C diffusion along the Σ13 (510)[001] symmetric tilt grain boundary in fcc Cu by DFT (r2SCAN) (remark: this method missed its lab check) -> activation enthalpy of diffusion in the [001] direction, including any defect formation enthalpy 0.62 eV, activation enthalpy of diffusion in the [1-50] direction, including any defect formation enthalpy 1.50 eV, activation energy in the easiest direction minus the bulk value -0.54 eV, activation energy in the easiest direction minus the bulk value, plus the segregation energy -1.55 eV